Task: estimate the DFT-HSE06 result for a Si vacancy near the interface of HfO2/SiO2 on Si0.75Ge0.25(001) strained to Si (1.7 Å into the Si0.75Ge0.25 from interface 1, the upper (001) face of Si0.75Ge0.25 against SiO2, at a site bonded to 1 Ge + 3 Si) (remark: one site in one model; one charge is only metastable; a nearby site is lower; a lower state of another sort isn't counted; includes a wider rearrangement of the stack; not converged with the cell's size; an unsure charge correction; this method missed its lab check).
Answer: transition level above valence band of Si0.75Ge0.25 (-2/-4) -0.46 eV, transition level below conduction band of Si0.75Ge0.25 (-2/-4) 1.37 eV, transition level above valence band of amorphous SiO2 (-2/-4) 3.76 eV, transition level below conduction band of amorphous SiO2 (-2/-4) 3.71 eV, transition level above valence band of amorphous HfO2 (-2/-4) 3.00 eV and transition level below conduction band of amorphous HfO2 (-2/-4) 2.55 eV

Task: estimate the DFT-HSE06 result for a Ge vacancy near the interface of SiO2 on Si0.75Ge0.25(001) strained to Si (7.7 Å into the Si0.75Ge0.25 from interface 1, at a site bonded to 1 Ge + 3 Si) (remark: one site in one model; one charge is only metastable; this method missed its lab check).
Answer: transition level above valence band of Si0.75Ge0.25 (+1/0) -0.01 eV, transition level below conduction band of Si0.75Ge0.25 (+1/0) 0.92 eV, transition level above valence band of amorphous SiO2 (+1/0) 3.71 eV and transition level below conduction band of amorphous SiO2 (+1/0) 3.76 eV

Q: What does DFT-HSE06 give for a Si vacancy near the interface of coherently strained Si$_{0.75}$Ge$_{0.25}$ on a Si(001) substrate (3.4 Å into the Si from interface 1, at a site bonded to 4 Si) (remark: one site in one model; this method missed its lab check)?
A: The transition level above valence band of Si0.75Ge0.25 (-1/-2) is 0.61 eV, the transition level below conduction band of Si0.75Ge0.25 (-1/-2) is 0.31 eV, the transition level above valence band of Si (-1/-2) is 0.87 eV and the transition level below conduction band of Si (-1/-2) is 0.26 eV.